Simulation summary

When the (110) surface of V2Ru2Ga (Cmcm) (11.9 Å film) is calculated with HSE06 hybrid DFT, the work function is 3.69 eV.
We ran WC on the (101) surface of VPt4 (I4/m) (9.8 Å film) and found that its work function is 5.07 eV.
When the (100) surface of ZrCoSi (P4/nmm) (13.0 Å film) is calculated with v2-sregTM, the work function is 3.95 eV.
When a Pb substitutional on Ag in a sheet of silver tetrachloroaurate (AgAuCl4) (1/6 substitution) is calculated with WC, the work function is 5.96 eV.
We ran HSE06 hybrid DFT on a slab model of the (100) surface of Nb2ZrC2 (~10 Å thick, indexed on the ordered crystal's axes) and found that its work function is 3.38 eV.
When a (11-20)-oriented surface of Al3PtRu4Ti2 (R3m, rhombohedral) (8.5 Å thin film) is calculated with HSE06 hybrid DFT, the work function is 4.54 eV.
We ran DFT (PBEsol) on a slab model of the (110) surface of platinum silicide (PtSi) (roughly 8 Å in thickness, outermost Si sites occupied by Ge) and found that its work function is 4.71 eV.
When a (101)-oriented surface of ThCr2Si2-type Ru2BaAs2 (I4/mmm, tetragonal) (11.8 Å thin film) is calculated with DFT (PBEsol), the work function is 4.27 eV.
When a sheet of MnS5F (P1) (1 layer) is calculated with rVV10 (remark: doubtful), the work function is 5.59 eV.
We ran r2SCAN meta-GGA on the (100) surface of YbAg2Si2 (I4/mmm) (6.2 Å film) and found that its work function is 4.12 eV.
We ran r2SCAN+SOC on a (001)-oriented surface of zirconium dodecaboride (ZrB12) (Fm-3m, cubic) (7.4 Å thin film) and found that its work function is 5.52 eV.
We ran HSE06+D3(BJ) on a sheet of Hf2TiTe6 (R-3) (1 layer) and found that its work function is 4.73 eV.
We ran HSE06+D3(BJ) on a 2D sheet of VZr2Te6 (C2/m, monoclinic) (2 ML) and found that its work function is 5.50 eV.
When the (010) surface of Sc6O5 (C2/m) (14.1 Å film) is calculated with HSE06 hybrid DFT, the work function is 2.88 eV.
We ran HSE06 hybrid DFT on the (010) surface of Cu5Zn6 (Immm) (9.4 Å film) and found that its work function is 4.16 eV.
We ran DFT (PBEsol) on a (101) film of V8Pt (about 11 Å thick ({310} on the underlying cubic axes), with Ta for the outermost V) and found that its work function is 3.88 eV.